compound  case  theory  remark  electronic energy of the reactant complex relative to the separated reactants [kJ/mol]  electronic energy of the first transition state relative to the separated reactants (Ge-O forms and 2 H transfers) [kJ/mol]  electronic energy of the first intermediate relative to the separated reactants (adduct) [kJ/mol]  electronic energy of the second transition state relative to the separated reactants (Ge-O forms) [kJ/mol]  electronic energy of the second intermediate relative to the separated reactants (adduct) [kJ/mol]  electronic energy of the third transition state relative to the separated reactants (3 H transfers) [kJ/mol]
H2O2-mediated cleavage of the Ge–N bond in aqueous solution (O–O bond preserved, oxidised germanium nitride surface modelled as a Ge(OH)3-NH2 cluster)  3 further explicit waters, etchant at 1 mol/L, associative path  ωB97M-V/SMD//B3LYP-D4  this method missed its lab check  -48.9  -10.7  -86.3  -47.3  -55.5  -23.6